DFT results

Task: estimate the r²SCAN molecular dynamics result for the recoil ejection of N from the surface of bare β-Si3N4(10-10) (one trajectory with 10.2 eV imparted along the outward normal to the topmost atom, N, held to the surface by 2 N-Si bonds, 1.32 nm² surface cell at 0 K).
Answer: nitrogen height increase Δh at 60.62 fs 3.52 angstrom